1. Zn6Pd4Sr [P-6m2]: DFT-r2SCAN σ_abs/V for a small spherical nanoparticle in water at λ = 400–700 nm 28 μm²/μm³, σ_abs/V for a small spherical nanoparticle in water at λ = 700–1350 nm 1.9 μm²/μm³
2. MgSrBaSe3 [Pnma]: r2SCAN+rVV10 calculated direct band gap 2.56 eV
3. MnCaTl2I6 [R3]: r2SCAN+U+rVV10 energy above the convex hull 61 meV atom⁻¹, crystallographic density D_x 5.33 g cm⁻³, E_form (SOC) -0.998 eV atom⁻¹
4. Nb2TmK3O8 [P-3m1]: r2SCAN shifted to the HSE06 gap (remark: 4f levels left out) absorption threshold for vertical transitions at α = 1 μm⁻¹ 6.07 eV, calculated excess of the optical onset over the energy gap 0.09 eV, absorption threshold for vertical transitions at α = 10 μm⁻¹ 6.46 eV, optical absorption coefficient for vertical transitions at a wavelength of 589 nm 0.00 per μm, ideal solar conversion efficiency of a 0.5 micron thick PV cell without phonon-assisted absorption 0.0 %
5. ordered Cs1.5Rb0.5CrO4 [P-3m1]: DFT-HSE06 calculated band-gap energy 4.57 eV
6. V3O4F2 [C2/m]: r2SCAN+U energy above the convex hull 26 meV atom⁻¹, crystallographic density D_x 4.40 g cm⁻³
7. Rh8SnSb2 [Immm]: DFT-r2SCAN ε_2^inter(3 eV) 14, ε_2^inter(5 eV) 6.8
8. Ga2TeSeS [Cc]: r2SCAN+rVV10 energy above the convex hull 45 meV atom⁻¹, cohesive energy 3.47 eV atom⁻¹, crystallographic density D_x 4.74 g cm⁻³, E_form (SOC) -0.596 eV atom⁻¹